DFT results

clean Cu(111) surface, O atom (bonded to H and C) of intact adsorbed HCOOH, coverage 1.14 × 10¹⁴ cm⁻² by r2SCAN on r2SCAN+rVV10 geometries => Bader charge of O (ground state) -1.22 e, Bader charge of O (with the core hole, counting its charge) -0.80 e, adsorbate's gain of Bader electrons with the core hole (which overstates the charge transfer) 0.66
hydroxylated monoclinic HfO2(-111), with 2.3 terminal OH and 2.3 bridging OH per nm², O atom (in C5H9O2; bonded to C, and to Hf of the surface; one of 2 alike) of reacted tBuCOOH (split into C5H9O2 (on Hf) and H (on O)), coverage 0.76 per nm² by r2SCAN on r2SCAN+rVV10 geometries (remark: other products may be lower) => Bader charge of O (ground state) -1.25 e, Bader charge of O (with the core hole, counting its charge) -0.73 e, adsorbate's gain of Bader electrons with the core hole (which overstates the charge transfer) 0.19